Computed values

formula & symmetry & case & functional & remark & result \\
\hline
rutile TiO2 with 1 Ga for Ti and 1 P for Ti in 16 formula units & - & lowest arrangement found, stress-free, space group P1, the ideal rutile cell's axes a ≤ b & PBEsol & not checked against measurements; the rutile cell can't hold a distortion that may lower it; the cell is polar, so this may be a frozen ferroelectric's response; undoped rutile TiO2 comes out much too soft; includes local shifts around the defects & point-charge polarization with formal ionic charges 13.4 μC cm⁻² \\
free-standing Hf0.5Zr0.5O2 slab (parent phase: monoclinic P21/c, orientation: (001), cation layers: 6) & - & Hf and Zr in alternate planes, 2×1 cell, bare, doped with 1 Si for Hf per 53 Å² cell, dopants in the outermost cation layer at the face with the lower vacuum level before doping & PBEsol on r2SCAN+rVV10 geometries & not checked against measurements; includes a lasting rearrangement of the host & solution energy with α-cristobalite consumed and monoclinic HfO2 released -0.475 eV per Si; change in vacuum level difference upon doping (initially higher-E_vac face minus initially lower-E_vac face) -0.70 eV \\
polar-oriented GaN with SiO2 overlayers & - & Ga atom (bonded to 3 N at 1.87 to 1.89 Å; 6.6 Å from the defect's centre; 1.0 Å into the GaN from the interface at the Ga face (0001) of GaN) at an O vacancy with added H (charge +3; 1.6 Å into the amorphous SiO2 from the interface at the Ga face (0001) of GaN) in a stack & HSE06 ΔSCF & atoms' shifts narrowly missed their lab check; one small model of the interface; atoms move off their sites; the passivant doesn't stay bonded at the defect & ΔBE(Ga 2p) vs. the interior average of defect-free GaN 1.99 eV \\
amorphous InGaO_x (In/Ga = 3/1) & - & O atom (bonded to 2 In and 1 Ga at 1.95 to 2.09 Å), melt-quench model no. 8, without defects & r2SCAN with semicore states & such values missed their lab check; a learned potential made the glass & ¹⁷O C_Q 4.00 MHz \\
wurtzite gallium mononitride & P63mc, no. 186 & Be atom occupying a Ga lattice site, charge 0, spin 1/2, about C3v symmetry, nucleus: N with 4 Ga at 1.95 Å, 2.99 Å from the atom with the most spin, mean of 3 alike & PBEsol on HSE06 geometries & - & ¹⁴N Fermi contact hyperfine constant 2.96 MHz; axial part b of the ¹⁴N hyperfine interaction (A∥ = a_iso + 2b) 2.85 MHz; ¹⁴N quadrupole coupling constant e²qQ/h 0.27 MHz; net spin within the atom's Voronoi cell 0.053 electrons \\
Al(N(CH3)2)2I adsorbed on Al/Cu-terminated θ-CuAl2(101) & - & - & RPBE//rev-vdW-DF2 & the same calculation in rev-vdW-DF2 missed its lab check on binding energies & Gibbs free energy change on adsorption (harmonic) at 200 °C and 10 Pa 0.73 eV; Gibbs free energy change on adsorption (harmonic) at 300 °C and 10 Pa 1.05 eV; Gibbs free energy change on adsorption (harmonic) at 400 °C and 10 Pa 1.37 eV \\
GaAlAs2 in the P-4m2 structure with 1.56% substitution of As by Se (3.4×10²⁰ cm⁻³) & - & neutral dopants arranged periodically in an ordered alloy, fixed undoped r2SCAN cell, without spin-orbit interaction & LAK on r2SCAN geometries & the same calculation in HSE06 missed its lab check; the sampled k-points may miss some valleys & increase in the optical gap ΔE_g,opt (undoped host, equal electron density in jellium) 0.182 eV; Drude effective mass of the pure host with as many conduction electrons on a homogeneous positive background 0.311 m_e; unscreened free-carrier plasma energy of the undoped crystal with as many electrons and a uniform neutralising background 1.23 eV \\
Co_W at the (112)[1-10] symmetric tilt grain boundary in C11b WSi2 & - & one segregated atom for every 0.82 nm² of boundary & PBEsol & not checked against measurements & solute binding energy at the most stable site relative to a substitutional site in bulk WSi2, negative if bound -0.68 eV \\
interstitial oxygen just below the Al/Rh-terminated (110) surface of RhAl & - & O coverage of 1.3 atoms/nm², most favorable site 2.15 to 4.3 Å beneath the surface & BEEF-vdW on rescaled rev-vdW-DF2 geometries & the same calculation in rev-vdW-DF2 missed its lab check on pure metals & oxygen absorption energy from H2O gas with release of H2 gas (positive = endothermic) 2.92 eV; ΔE relative to on-surface O 3.52 eV \\
zinc-blende gallium monoarsenide & F-43m, no. 216 & Ti atom occupying a Ga lattice site, charge -1, spin 1, about Td symmetry, nucleus: Ga with 4 As at 2.42 to 2.47 Å, 4.03 Å from the atom with the most spin, mean of 12 alike & r2SCAN on HSE06 geometries & - & net spin within the atom's Voronoi cell 0.013 electrons \\
isolated slab with 8 metal-atom layers built from bulk antipolar Pbca Hf0.5Zr0.5O2 in the (201) orientation & - & indices defined for lattice constants 10.0, 5.2, 5.1 Å, hafnium and zirconium occupying alternate planes, double-sided adsorption with 3 H2O per side in a 75 Å² cell & one-shot HSE06 on r2SCAN+rVV10 orbitals and geometries & not checked against measurements; sensitive to the arrangement of H; the k-mesh can miss a band edge & ionization energy (IE) on the side with the higher vacuum energy 7.90 eV; ionization energy of the surface with the lower vacuum level 7.55 eV; electron affinity E_ea of the termination with the higher vacuum energy 2.20 eV; E_EA on the low-vacuum-level side of the slab 1.85 eV; calculated energy band gap (counting any surface states) 5.70 eV \\
B4 zinc monoxide & - & Mg–Sn defect pair (Mg_Zn–Sn_Zn), charge +1, spin 1/2, about Cs symmetry, nucleus: O with 1 Sn at 2.03 Å and 3 Zn at 2.04 Å, 2.03 Å from the atom with the most spin & DD-PBE0 on HSE06 geometries & probably depends on the cell's size & a_iso(¹⁷O) -148 MHz; anisotropic ¹⁷O hyperfine coupling constant b (A∥ = a + 2b) -10.3 MHz; ¹⁷O quadrupole coupling constant -2.60 MHz; net spin within the atom's Voronoi cell 0.082 electrons \\